DFT results

At the r2SCAN+SOC level, a neutral palladium vacancy defect (site 1 of 4) in Pt2Pd8Sn (P-1) (33-atom cell, from the pure elements) (remark: doubtful: it includes the strain energy of another functional's geometry) shows a formation energy E_f of 1.15 eV.
At the r²SCAN level, Pb3Zr2TiO9 (Amm2) shows a unit cell dimension a of 12.08 Å, a lattice parameter b of 5.838 Å and a c of 6.005 Å.
According to TASK, ordered Sn0.1Ge0.3Si0.6 (Cm) (remark: doubtful: the k-points may have missed a band edge, or a crossing of bands) has a computed largest E_g near the Fermi energy of 0.561 eV and a computed energy gap between occupied and unoccupied states of 0.561 eV.
At the r²SCAN level, gold-site silver (site 2 of 3) in Sr2Au4ZnAl3 (P-4m2) (12.5% Ag) shows an electronic DOS in a window of about ±0.4 eV centered on the Fermi energy of 0.486 states/eV per atom.
According to r2SCAN+D3(BJ)-ATM, the (001) surface of MgY2 (Cmcm) (10.8 Å film) has a γ_surf of 1.14 J/m².
At the GGA-PBEsol level, Mg2Mo4NiRh5 (I4/mmm) shows an electronic DOS in a window of about ±0.4 eV centered on the Fermi energy of 0.670 states/eV per atom and a mixing energy relative to MgMo2Rh3 and MgMo2Ni3 in the P4/mmm structure of 10.58 meV/atom.
According to OFR2, Ta2Rh3 (Fdd2) (remark: doubtful: it includes the strain energy of another functional's geometry) has an E_f of -0.47 eV per atom.
At the r2SCAN+D3(BJ) level, the (110) surface plane of ordered Ge0.75Si0.25 (I-42d) (4.0 Å film, hydrogen-capped) shows an electron affinity χ of 2.65 eV.
At the HSE level, the (100) surface plane of RuRh4Pt4 (I4/mmm) (12.2 Å film) shows a computed band-gap energy of 0.00 eV.
According to BEEF-vdW, the (100) surface of RbNa2TaSe4 (I-42m) (11.3 Å film) (remark: doubtful: it includes the strain energy of another functional's geometry) has a γ_surf of 0.26 J/m².
At the rMS-RPBEl level, Se substituting for O (site 1 of 3) in thortveitite-type Ca2As2O7 (C2/m) (1 in 21) (remark: doubtful: it includes the strain energy of another functional's geometry) shows a substitution energy of 3.54 eV.
At the mTASK level, Rb3TaSe3Te (Cmc2_1) shows an effective mass of electrons of 1.71 m_e.